PET-OMat-S+D3(BJ) (machine-learned potential) run on Mg2Ge2SbAs3 (space group C2, monoclinic) finished: enthalpy of formation = -0.15 eV per atom
rev-vdW-DF2 run on CaTlSCl (space group R3m), sheet, 1 layer finished: cleavage energy = 0.32 J m⁻²
mTASK run on AgNCO (space group Cmcm, orthorhombic), chromium atom occupying a silver lattice site, 12.5% Cr-doped finished: total spin moment ms of the cell = 5 Bohr magnetons, largest local spin magnetic moment μ_spin = 4.254 Bohr magnetons
PBEsol run on NaPSe3 (space group C2/m, monoclinic) finished: εs = 11.8
r2SCAN run on mercury nitride (HgN2) (space group C2/m, monoclinic) finished: a-axis length = 3.553 Å, cell parameter along the b axis = 5.932 Å, lattice parameter c = 7.643 Å
PBEsol run on Hf5Ge3 (space group P63/mcm) finished: D(E) averaged from about 0.4 eV below to about 0.4 eV above EF = 0.492 states/eV per atom
LDA run on mercury bismuth arsenide (HgBiAs) (space group P3m1, trigonal), (11-20)-oriented surface, film 6.1 angstroms in thickness finished: ionization energy = 4.59 eV
PBEsol run on Y5CuIn4 (space group P4/mmm) finished: enthalpy of formation = -0.49 eV per atom
PBEsol run on intermetallic Hf4ZnGa(101) slab (space group P4/mcc, tetragonal), film 8.1 angstroms in thickness finished: D(E) averaged from about 0.2 eV below to about 0.2 eV above EF = 1.082 states/eV per atom
HSE06+D3 run on AlB3N2P2 (space group Cm, monoclinic), isolated sheet, 2L (remark: doubtful) finished: conduction band minimum below the vacuum level = 3.45 eV
r²SCAN+SOC run on Sr2Cu3Se2O2 (space group I4/mmm) (remark: doubtful: a missing or small moment may come from starting with too little spin, or none) finished: D(E) averaged from about 0.4 eV below to about 0.4 eV above EF = 0.274 states/eV per atom
HSE06 run on intermetallic TiNbZn4 (space group F-43m, cubic), neutral niobium monovacancy, supercell of 24 atoms finished: D(E) averaged from about 0.4 eV below to about 0.4 eV above EF = 0.527 states/eV per atom
r2SCAN run on strontium scandium arsenide (SrScAs) (space group P4/nmm, tetragonal), neutral scandium monovacancy, supercell of 48 atoms finished: D(E) averaged from about 0.4 eV below to about 0.4 eV above EF = 0.788 states/eV per atom
r2SCAN run on scandium platinum selenide (Sc6PtSe5) (space group C2/m, monoclinic) finished: a-axis length = 6.741 Å, cell parameter along the b axis = 11.67 Å, lattice parameter c = 6.734 Å
LDA run on Ba3InS4Cl (space group I4/mcm, tetragonal), neutral lithium interstitial, 36-atom simulation cell, with respect to the elemental phases (remark: doubtful: it includes the strain energy of another functional's geometry) finished: formation enthalpy = 0.21 eV
N12 run on platinum palladium phosphide (PtPd3P) (space group C2/m, monoclinic) finished: V/N = 14.9 Å3/atom
PBEsol run on intermetallic CoPd3Ni3 (space group R3m, rhombohedral) finished: a-axis length = 2.618 Å, lattice parameter c = 43.89 Å, calculated density = 10.60 g/cm^3, mean nearest-neighbour distance = 2.523 Å, minimum nearest-neighbour distance = 2.425 Å
BEEF-vdW run on Ag7In6 (space group R-3m), (10-11) surface, 14.4 Å film finished: D(E) averaged from about 0.2 eV below to about 0.2 eV above EF = 0.282 states/eV per atom
HISS run on niobium cobalt phosphide (NbCoP) (space group Pnma, orthorhombic) finished: D(E) averaged from about 0.4 eV below to about 0.4 eV above EF = 0.454 states/eV per atom
PBEsol run on calcium aluminum tantalum oxide (Ca2AlTaO6) (space group P21/c, monoclinic) (remark: without LO-TO splitting) finished: highest optical phonon frequency at Γ = 831 cm⁻¹
r2SCAN run on HgGaTeI, neutral mercury antisite on the iodine site in a sheet, supercell of 36 atoms finished: geometric thickness (center to center of the outermost atoms) = 5.602 Å, mean outward relaxation of the nearest neighbours around the defect = 0.240 Å, largest displacement of a host atom = 0.263 Å
MACE-MPA-0 (machine-learned potential) run on intermetallic Ca6AgGa5 (space group Cmmm, orthorhombic) finished: Voigt–Reuss–Hill shear modulus = 25.88 GPa, VRH Young's modulus = 62.03 GPa, ν_VRH = 0.198, polycrystalline longitudinal sound velocity = 4.217 km s⁻¹, polycrystalline transverse sound velocity = 2.587 km s⁻¹, Debye temperature from elastic constants = 291.0 K
r2SCAN run on intermetallic Hf8Al (space group I4/mmm, tetragonal) finished: D(E) averaged from about 0.2 eV below to about 0.2 eV above EF = 0.879 states/eV per atom
r²SCAN+SOC run on intermetallic V3Mo8 (space group C2/m, monoclinic) finished: D(E) averaged from about 0.4 eV below to about 0.4 eV above EF = 0.542 states/eV per atom
HISS run on InSn3 (space group I4/mmm) finished: D(E) averaged from about 0.2 eV below to about 0.2 eV above EF = 0.430 states/eV per atom, Fermi velocity averaged over the Fermi surface = 13.26 10⁵ m/s
PBEsol run on iron nickel boride (Fe2NiB) (space group Pnma, orthorhombic), (010)-oriented surface, film 9.8 angstroms in thickness finished: net magnetization = 1.14 μB per atom
r²SCAN+rVV10 run on intermetallic Fe3Co3Ni2 (space group R-3m, rhombohedral), platinum atom occupying a nickel lattice site, 12.5% Pt-doped finished: D(E) averaged from about 0.4 eV below to about 0.4 eV above EF = 0.878 states/eV per atom, spin polarisation of the electronic states near the Fermi level = -68.47 %, total spin moment ms of the cell = 61.15 Bohr magnetons, largest local spin magnetic moment μ_spin = 2.967 Bohr magnetons
PBEsol run on SnGeSi4 (space group Pm), Ga substituting for Si (site 4 of 8), 1 in 16 (remark: doubtful) finished: ΔE_sub = -0.15 eV
PBEsol run on LiRuF6 (space group P312), neutral F vacancy, 24-atom cell finished: total spin moment ms of the cell = 8 Bohr magnetons, largest local spin magnetic moment μ_spin = 1.999 Bohr magnetons
LDA run on SiBiTe3, neutral Si-on-Bi antisite in a sheet, 30-atom cell (remark: doubtful) finished: total spin moment ms of the cell = 0.500 Bohr magnetons, largest local spin magnetic moment μ_spin = 0.112 Bohr magnetons
PBEsol run on potassium bismuth sulfide (KBiS2) (space group P-3m1, trigonal), (10-10)-oriented surface, film 7.0 angstroms in thickness finished: γ_surf = 0.31 J m⁻²
MACE-MPA-0 (machine-learned potential) run on intermetallic Zr3ZnIn2 (space group P4/mmm, tetragonal) finished: lowest q = 0 optical phonon frequency ν_opt (minus sign if imaginary) = 68.78 cm⁻¹